Simulation summary

Calculations on BNU [Cmcm, no. 63] with r2SCAN yield a quadrupole coupling size (N) of 0.460 MHz and a highest NQR line (N) of 0.377 MHz.
With r2SCAN, we obtain for HfCoIr [Imma] a states at the Fermi level of 0.47 per eV per atom.
With r2SCAN, we obtain for Ba4Bi3O12Sr [Im-3m, no. 229] an absorption of a small sphere in water (400 to 700 nm) of 3.4 μm²/μm³ and an absorption of a small sphere in water (700 to 1350 nm) of 1.2 μm²/μm³.
With r2SCAN, we obtain for Li2Se6UZr2 [C2/m, no. 12] a formation energy of -1.56 eV/atom.